formula, symmetry, system, functional, remark, result
AgAuBeGeS₄, I4̄, -, HSE, -, density 5.436 g/cm³; mean distance to the nearest neighbour 2.252 Å; lattice constant a 5.078 Å; lattice constant c 12.19 Å; mean distance from the Au site to its 4 nearest neighbours 2.523 Å
BCuPt₂, P3̄m1, in the Pt₂AgB lattice, HSE, -, calculated band gap 0.00 eV
B₂CuPtRh₄Sc₂, I4/mmm, -, GGA-PBEsol, doubtful: the cell and its end members may not have kept one structure, energy of mixing from ScRh2PtB and ScRh2CuB in the P4/mmm structure 13.21 meV/atom
MgZnTe2, P-4m2, 4 + 4 superlattice, HSE, -, calculated band gap 2.49 eV
AcAs₂KLi₂, C2/m, -, r2SCAN+SOC, -, calculated band gap 1.28 eV
AgLuSSe, R3̄m, -1.5% equibiaxial strain in (112̄0), PET-MAD-S 1.6 (machine-learned potential), -, "energy relative to the unstrained cell 1.836 meV/atom; mean in-plane stress, positive in tension -0.879 GPa"
In₂N₅Sc₃, R3̄m, -, r²SCAN, -, lattice constant a 3.243 Å; lattice constant c 39.12 Å; density 6.077 g/cm³; mean distance to the nearest neighbour 2.265 Å
N₄Nb₃O₄Ta, Cm, -, MACE-MPA-0 (machine-learned potential), without LO-TO splitting, highest zone-center phonon frequency 881 cm-1
PbS₄Sr₂Zn, P2/m, -, mBEEF, -, hole mass (harmonic mean over directions) 0.686 m_e
SnGe7C2, I-4m2, -1% biaxial strain in the (100) plane, HSE, -, calculated band gap 0.00 eV
Ba2Bi2O2TeS2, C2/m, -, SevenNet-0 (machine-learned potential), -, highest zone-centre vibration of the computed cell 527.6 cm⁻¹
Zr2N2Se, P63/mmc, -, r²SCAN, -, volume 15.3 Å³/atom
AsGa₃InNP₂, Pmm2, +3% equibiaxial strain in (001), CAM-B3LYP, -, calculated smallest direct gap 3.216 eV
CGe, P4₂/mnm, -, r²SCAN, without LO-TO splitting, highest zone-center phonon frequency 816 cm-1
AlSe, R3̄m, -, r2SCAN+D3(BJ), -, formation energy -0.81 eV/atom
Cu₂GaSr₂, Immm, -, HSE, -, density of states within about 0.2 eV of the Fermi level 0.463 states/eV per atom